DFT results

With a learned potential, in random cells that it relaxed and DFT didn't, we obtain for the Fe-Ni-Al compound FeNiAl5 [Cmcm] (pair: Fe Ni) an E_ord (MLIP energies, cells relaxed with the MLIP and not DFT) of 20 meV per atom.
Calculations on palladium tin antimonide (Pd4SnSb3) [Imm2] (pair: Sb Sn) with a learned potential, in random cells that it relaxed and DFT didn't yield an E_ord (MLIP energies, cells relaxed with the MLIP and not DFT) of 2 meV per atom.
Calculations on CN3Ti4 [R-3m] (pair: C N) with a learned potential, in random cells that it relaxed and DFT didn't yield an E_ord (MLIP energies, cells relaxed with the MLIP and not DFT) of -6 meV per atom.
Calculations on barium strontium oxide (BaSr3O4) [Pm-3m] (pair: Ba Sr) with a learned potential, in random cells that it relaxed and DFT didn't yield an E_ord (MLIP energies, cells relaxed with the MLIP and not DFT) of -21 meV per atom.
Calculations on magnesium gallium germanide (Mg6GaGe2) [Immm] (pair: Ga Ge) with a learned potential, in random cells that it relaxed and DFT didn't yield an E_ord (MLIP energies, cells relaxed with the MLIP and not DFT) of -1 meV per atom.
Calculations on hafnium zirconium oxide (Hf3Zr9O4) [R32] (pair: Hf Zr) with a learned potential, in random cells that it relaxed and DFT didn't yield an E_ord (MLIP energies, cells relaxed with the MLIP and not DFT) of 0.0 meV per atom.
With a learned potential, in random cells that it relaxed and DFT didn't, we obtain for AlBiGe2 [I-42d] (pair: Al Ge) an E_ord (MLIP energies, cells relaxed with the MLIP and not DFT) of 13 meV per atom.